DFT results

gaseous ZnH(SiH3) by PBE0-D3(BJ) => interatomic distance between the central zinc atom and the hydrogen atom of the ligand 1.539 Å, interatomic distance between the central zinc atom and the silicon atom of the ligand 2.358 Å, central Zn atomic charge from intrinsic atomic orbitals 1.00 e, q(Zn) of the central atom from Bader analysis 0.51 e
gaseous ZnH(CF3)⁺, doublet, cation of: hydrido(trifluoromethyl)zinc by ωB97X-D3(BJ) => Zn–H distance 1.526 Å, Zn–C distance 2.357 Å, θ(C–Zn–H) 179 °